HNO3 adsorbed on α-cristobalite SiO2(101) with 4.9 single silanols per nm², coverage 0.61 per nm², intact | rev-vdW-DF2//r²SCAN+rVV10 (remark: the same calculation in r2SCAN+rVV10 missed its lab check) | E_slab+ads − E_slab − E_ads,free: -0.65 eV
Si(100)-(2×1) with one H on each dimer atom and adsorbed HfCl4, 0.85 intact molecules per nm² | ωB97M-V//r²SCAN+rVV10 (remark: not checked against measurements) | E_slab+ads − E_slab − E_ads,free: -0.58 eV
Me2O adsorbed on hydroxylated α-Al2O3(0001), with 15.3 bridging OH per nm², 0.73 intact molecules per nm² | RPBE-D3//r²SCAN+rVV10 (remark: not checked against measurements) | E_slab+ads − E_slab − E_ads,free: -0.50 eV
MoO2Cl2 adsorbed on Mo(110) precovered with 5.3 Cl per nm², 1.12 nm² cell | optB88-vdW//rev-vdW-DF2 (remark: the same calculation in rev-vdW-DF2 missed its lab check on clean surfaces; the layer rearranges into a higher form than its reference, and a lower one may exist; an adsorbed state may be short-lived; it may split as it lands) | chemisorption or physisorption energy (negative if bound): -3.63 eV | change in adsorption energy relative to the clean surface (positive = weaker binding): 1.32 eV